First-principles data

With r2SCAN+rVV10, we obtain for tetragonal ScLiO2 (I41/amd) a formation energy from the elements of -3.29 eV per atom.
With r2SCANh, we obtain for tetragonal Hg7Mg8GeSi16As32 (I-4) a formation energy from the elements of -0.23 eV per atom.
With r2SCAN+rVV10, we obtain for hexagonal Sn3Cu10 (P63/m) a formation energy from the elements of 0.01 eV per atom.
With r2SCANh, we obtain for tetragonal WTa7Ba8O16N8 (P4mm) a formation energy from the elements of -2.56 eV per atom.
With r²SCAN, we obtain for orthorhombic Bi5Rh3Ce2 (Cmc21) a formation energy from the elements of -0.55 eV per atom.
With r²SCAN, we obtain for orthorhombic VTi5 (Amm2) a formation energy from the elements of 0.04 eV per atom.
With r2SCAN+rVV10, we obtain for Cu2Te3 (C2/m) a formation energy from the elements of 0.01 eV per atom.
Calculations on triclinic CrTa8Zr7C16 (P-1) with GGA-PBEsol yield a formation energy from the elements of -0.75 eV per atom.
With r²SCAN, we obtain for cubic ordered Hf0.5Zr0.5Os (Fm-3m) a formation energy from the elements of -0.70 eV per atom.
With vdW-DF3-opt2, we obtain for rhombohedral InBi3Te4 (R-3m) a formation energy from the elements of -0.20 eV per atom.
Calculations on orthorhombic RuGe2 (Cmce) with r²SCAN yield a formation energy from the elements of -0.15 eV per atom.
Calculations on LaIr2Si2 (P4/nmm) with r²SCAN yield a formation energy from the elements of -1.10 eV per atom.
With r²SCAN, we obtain for tetragonal CuNb2 (I4/mmm) a formation energy from the elements of 0.17 eV per atom.
With PBE0, we obtain for SrMnHf7O16 (P1) a formation energy from the elements of -3.44 eV per atom.
Calculations on rhombohedral Cu3Pt2 (R-3m) with r²SCAN yield a formation energy from the elements of -0.14 eV per atom.
Calculations on tetragonal CdBe15Ge16P32 (P-4) with HSE yield a formation energy from the elements of -0.32 eV per atom.
With r²SCAN, we obtain for orthorhombic AgSr2Ge3 (Fmmm) a formation energy from the elements of -0.60 eV per atom.
With vdW-DF3-opt2, we obtain for monoclinic NbTiTe4 (P2/m) a formation energy from the elements of -0.56 eV per atom.
With r2SCAN+rVV10, we obtain for triclinic RhPd8Se15 (P1) a formation energy from the elements of -0.23 eV per atom.
With r²SCAN, we obtain for scheelite-type TcCsO4 a formation energy from the elements of -1.86 eV per atom.
With vdW-DF-cx, we obtain for Ta2CSe2 (P3m1) a formation energy from the elements of -0.87 eV per atom.
Calculations on rhombohedral NaSr3Be3B3O9F4 (R3m) with r²SCAN yield a formation energy from the elements of -3.17 eV per atom.
With HSE, we obtain for monoclinic TaMgBiCaO6 (Pc) a formation energy from the elements of -2.55 eV per atom.
Calculations on CaPb7Zr4Ti4O24 (Fmm2) with r2SCANh yield a formation energy from the elements of -2.72 eV per atom.